{"compound": "amorphous InGaZnO4 (cooled at 3 K/ps)", "system": "O atom (bonded to 1 Ga and 2 Zn; 3.89 Å from the defect) at an O vacancy holding two H (charge +2; as one H on metal and a hydroxyl; the missing O was bonded to 2 In and 1 Ga; nearest metals Ga at 1.9 Å, In at 2.0 Å, In at 2.3 Å, Ga at 3.3 Å and Zn at 3.6 Å)", "method": "LAK on r²SCAN geometries", "remark": "such values missed their lab check; a learned potential made the glass", "C_Q (e²qQ/h) of ¹⁷O [MHz]": 5.36}